InGaAlN3 in P3m1, neutral N-site vacancy (VN) (next to 3 Ga and 1 In), cell size N_atoms = 24 by LDA (remark: doubtful) -> total spin moment ms of the cell 0.000 Bohr magnetons, maximum atom-resolved spin moment 0.000 Bohr magnetons
ordered Ga0.2Al0.8Sb in R3m by PBE -> calculated Eg^dir 0.535 eV; vs experimental value: Ga0.2Al0.8Sb (alloy, F-43m): band gap 1.49 eV (300 K, cast ingot, p-type 8.6e17 to 2.8e18 cm-3, optical)
(110) Au2PbP2 surface in Cmcm, 9.5 Å thick film by PBE -> average distance from each atom to its closest neighbor 2.427 Å, distance between the top and bottom atomic planes of the slab 8.534 Å, minimum nearest-neighbour distance 2.211 Å
nickeline (NiAs) in P63/mmc, (10-10) surface, 6.2 Å film by MACE-MPA-0 (machine-learned potential) -> surface energy γ 0.8 J m⁻²
ordered InP0.5Sb0.5 in P3m1 by LDA -> mean atomic volume 29 Å³/atom
ordered Zn0.2Cd0.8S0.2Se0.4Te0.4 in Cm by PBE -> alloy formation enthalpy from the Cm parent compounds Zn5SSe2Te2 and Cd5SSe2Te2 8.156 meV/atom
(100) TiNiSi2 surface in Pmn21, 7.6 Å thick film by LDA -> DOS near EF (about ±0.2 eV) 0.447 states/eV per atom
(11-20) w-BN surface in P63mc, 8.9 Å thick film by HSE06@PBE -> calculated band gap 5.3 eV; vs experimental value: bulk BN (hexagonal, P63/mmc): band gap 6.4 eV (approximate)
(11-20) ordered In0.5Ga0.5Sb surface in P3m1, 8.9 Å thick film by HSE06 -> VBM depth below vacuum 5.1 eV
AgO in P42/mmc, neutral O vacancy, 32-atom cell by PBE+D4 -> DOS near EF (about ±0.4 eV) 0.416 states/eV per atom
Re3MoO12 in P4/mmm, neutral O-site vacancy (VO) (site 4 of 4), cell size N_atoms = 32 by LDA -> DOS near EF (about ±0.4 eV) 0.272 states/eV per atom
ordered Ge2.5Si0.5N4 in I-4, In atom occupying a Ge lattice site (InGe) (site 2 of 2), 1 in every 10 substituted by PBEsol -> total spin moment ms of the cell 0.999 Bohr magnetons, maximum atom-resolved spin moment 0.116 Bohr magnetons
(10-10) Al5InSb6 surface in P31m, 13.1 Å thick film by r2SCAN -> calculated Eg^dir 1.523 eV
TiTaTe4 in P-3m1, neutral Ta-on-Te antisite (TaTe) (next to 3 Ta), 24-atom supercell, referenced to the pure elements by PBE+D3(BJ) -> E_f 2.8 eV
ordered MgS0.25Se0.25Te0.5 in Pmm2 by LAK (remark: doubtful) -> harmonic average of the effective mass of holes over crystal directions 0.733 m0
Mg2PCl in P-6m2 by GLLB-SC -> calculated band gap 3.5 eV